Simulation summary

r2SCAN+U run on Co3TeO6 in #15 finished: bulk modulus B_0 = 135 GPa
DFT (r2SCAN) run on Mn4Fe3 in #1 finished: bulk modulus B_0 = 89 GPa
DFT (r2SCAN) run on ZnInGaS4 in I-4 finished: bulk modulus B_0 = 44 GPa
DFT (r2SCAN) run on Fe5Co3 in #224 finished: bulk modulus B_0 = 198 GPa
DFT (r2SCAN) run on Mg7Al22O40 in Cm finished: bulk modulus B_0 = 202 GPa
r2SCAN+U run on Cu7Mn11O24 in P1 finished: bulk modulus B_0 = 161 GPa
DFT (r2SCAN) run on MgOsO4 in #65 finished: bulk modulus B_0 = 168 GPa
r2SCAN+U run on K2CeMnO4 in #10 finished: bulk modulus B_0 = 84 GPa